Simulation summary

- an adatom of H on free-standing monolayer WSe2 (2H) under 2% biaxial compression: r²SCAN+rVV10 (remark: the same atoms are lower as another defect; not checked against measurements) formation energy when neutral (from H2 gas) 1.98 eV
- free-standing 2H-MoS$_{2}$ monolayer with Pb at the Mo site: r²SCAN+rVV10 (remark: the same atoms are lower as another defect; a lower bound, as the guest's own compounds aren't counted; not checked against measurements) formation energy when neutral (Mo-rich, with Pb from fcc Pb) 6.75 eV, formation energy when neutral (S-rich, with Pb from fcc Pb) 3.98 eV